* LuCoMnO4 (space group R3m), -4.5% biaxial strain in the (0001) plane, other dimensions held: PET-OMat-S (machine-learned potential) energy relative to the unstrained cell 61.88 meV/atom, mean in-plane stress, positive in tension -19.73 GPa
* Mo2RuSi6 (space group #164), under 3 GPa: WC density of states within about 0.2 eV of the Fermi level 0.539 states/eV per atom